[transition-state theory with Eckart tunneling on r2SCAN-D4//ωB97X-D3(BJ)] gas-phase reaction MoCl5 + HOSiH2OSiH2OH → Mo(OSiH2OSiH2OH)Cl4 + HCl, path: proton relay through the neighboring OH; second reactant: a molecular model of a pair of neighbouring silanols; surface modeled: silica (remark: not checked against measurements; the direct proton transfer may be lower; overstated, as the saddle lies below the reactants): decadic logarithm of the reaction rate constant in cm³ per molecule per second at 100 °C in the high-pressure limit = -15.1, decadic logarithm of the reaction rate constant in cm³ per molecule per second at 200 °C in the high-pressure limit = -15.6, decadic logarithm of the reaction rate constant in cm³ per molecule per second at 300 °C in the high-pressure limit = -15.8, decadic logarithm of the reaction rate constant in cm³ per molecule per second at 400 °C in the high-pressure limit = -16.0
[r2SCAN+rVV10//rev-vdW-DF2] the reaction HCOOH* → HCOO* + H* on Rh(111) precovered with 6.0 Cl per nm², 1.01 nm² cell (remark: the same calculation in rev-vdW-DF2 missed its lab check on clean surfaces' barriers; the slab's lower magnetic state isn't used): activation energy from the adsorbed reactant = 0.59 eV, reverse barrier referenced to the products adsorbed separately = 0.87 eV, coverage-induced shift of the transition-state energy from its clean-surface value, both relative to the gas phase = 0.20 eV
[transition-state theory on r2SCAN+rVV10] clean Si(001)-2×1 with a single As atom immediately beneath the site, reaction SiH3CH3(g) → SiH2CH3* + H* (dissociative adsorption) at the two atoms of one dimer (bare Si and bare Si), surface cell area 2.36 nm² (remark: this method missed its lab check on barriers; its electronic state is in doubt): log10 k_ads→TS (k in s⁻¹) at 400 °C = 9.6, log10 k_ads→TS (k in s⁻¹) at 600 °C = 10.2, log10 k_ads→TS (k in s⁻¹) at 800 °C = 10.6, log10 k_ads→TS (k in s⁻¹) at 1000 °C = 10.9
[rev-vdW-DF2//PBE0-D3(BJ)] gas-phase reaction W((CH3)3CN)2(N(CH3)2)2 → WH((CH3)3CN)2(N(CH3)2) + CH3NCH2 (remark: not checked against measurements): ΔH_r(T = 298 K) = 151.8 kJ/mol
[HSE06 on r2SCAN geometries] amorphous In-Ga-Zn oxide (In:Ga:Zn = 2:2:1), H atom (of a hydroxyl; nearest O at 1.010 and 1.56 Å; its O has Zn at 1.99 Å (which has 4 O), In at 2.17 Å (5 O), In at 2.59 Å (6 O)) at interstitial H (charge +1; as a hydroxyl; nearest metals Zn at 2.4 Å, In at 2.6 Å, In at 2.7 Å, Zn at 2.8 Å and Ga at 2.9 Å) (remark: such values missed their lab check, which had only other elements; a learned potential made the glass): C_Q(²H) = 0.171 MHz, EFG asymmetry parameter η = 0.04
[transition-state theory on rev-vdW-DF2//r2SCAN+rVV10] amorphous Al2O3 with 7.2 OH per nm², bis(ethylbenzene)molybdenum adsorbed on a full inhibitor layer of acetylacetone (enol) (bound by Hacac + OH* → C5H7O2* + H2O; 3.6 per nm²), less one molecule per cell,, 1.11 nm² cell (remark: not checked against measurements; crowded by its periodic images; one patch of a glass that a learned potential made; the slab has a lower form; with estimated vibrations): base-10 logarithm of the rate constant for desorption of the intact molecule in s⁻¹ at 150 °C = 12.1
[PBEsol on HSE06 geometries] 4H-SiC (space group P63mc), F on C's site next to a vacancy of C, 4H polytype, charge 0, spin 1/2, on the quasi-cubic site of C and the quasi-cubic site of C, about C1 symmetry, nucleus: Si with 4 C at 1.85 to 1.90 Å, 2.9 Å from the atom with the most spin: spin density integrated over the atom's Voronoi cell = 0.027 electrons
[optB88-vdW//rev-vdW-DF2] reaction Ti(N(CH3)2)(NH3)(Cp)* → Ti(N(CH3)2)(NH2)(Cp)* + H* on N/Ti-terminated TiN(100) (remark: the same calculation in rev-vdW-DF2 missed its lab check): activation energy from the adsorbed reactant = 0.34 eV
[HSE06 ΔSCF] SiO2 on Si(001) under 1.5% biaxial tension, Si atom (bonded to 4 Si at 2.35 to 2.37 Å; 2.6 Å from the defect's centre; 8.7 Å into the Si from the interface) at interstitial H (charge -1; 8.8 Å into the Si from the interface) in a stack (remark: atoms' shifts narrowly missed their lab check; one small model of the interface; the frozen core made Si's shifts 12% too large in test molecules): Si 2p binding energy shift with respect to the average in the interior of defect-free silicon = -0.63 eV
[PBEsol] Al3Ta (space group I4/mmm, #139), randomly distributed Ta vacancies, tetragonal D022, Ta-site defect fraction 25%, equivalent to 6.2 in every 100 lattice sites: RMS atomic displacement from lattice sites = 0.08 Å, largest principal strain against the perfect crystal at equal volume (in any cell, uncertain by up to 2 points) = 0.4 %
[PBEsol ΔSCF on r2SCAN+rVV10 geometries] hydroxylated monoclinic HfO2(-111) surface (2.3 terminal OH/nm², 2.3 bridging OH/nm²), N atom (in C9H24HfN3; bonded to 2 C and Hf) of the adsorbed product of the step O-H* + Hf(NEtMe)4 → O-Hf(NEtMe)3* + HNEtMe, surface coverage 0.76 nm⁻² (remark: not checked against measurements; the product may have lower forms): change in N 1s binding energy from its value for N bonded to 2 C and one Hf in tetrakis(ethylmethylamido)hafnium(IV) vapour = -0.22 eV
[PW6B95-D3(BJ)//ωB97X-D3(BJ)] gas-phase protolysis Si(CH3)3(N(CH3)2) + CH3OH → Si(CH3)2(N(CH3)2)(OCH3) + CH4: ΔH_r(T = 298 K) = -122.5 kJ/mol
[PBEsol on HSE06 geometries] bixbyite In2O3 (space group Ia-3, #206), yttrium replacing indium (YIn), defect charge +1, S = 1/2, In position (6 × O, d_avg = 2.19 Å), ~C2 point symmetry: total indium spin population = -0.02 electrons, total oxygen spin population = 1.02 electrons, total yttrium spin population = 0.00 electrons
[HSE06] α-quartz SiO2 (space group P3221), interstitial Si, in its lowest form at each charge (remark: a doubtful state; depends on the cell's size; not checked against measurements): lowest principal value of the force dipole tensor at defect charge q = +4, Fermi level at the top of the valence band (positive when it dilates the crystal) = -2.4 eV, elastic dipole P_mid (intermediate eigenvalue, positive for outward expansion of the crystal), charge +4, E_F = VBM = -0.2 eV, largest principal value of the elastic dipole tensor in charge state +4 with the Fermi level at the VBM (positive for lattice expansion) = 2.9 eV
[PBEsol] Al-substituted, oxygen-deficient TiO2 (α-PbO2 type, 2 Ti replaced and 1 O removed per 8 f.u.), disorder modeled by one quasirandom supercell at zero stress (remark: the same calculation in r2SCAN+rVV10 missed its lab check; these methods wrongly put other TiO2 phases below rutile; the α-PbO2-type cell's phonons weren't tested): energy relative to rutile = 14.8 meV per formula unit
[r2SCAN+rVV10//rev-vdW-DF2] the reaction H2* → 2 H* on Ru(0001) precovered with 7.9 O per nm², 1.02 nm² cell (remark: not checked against measurements): reaction energy for separately adsorbed reactants and products = -0.12 eV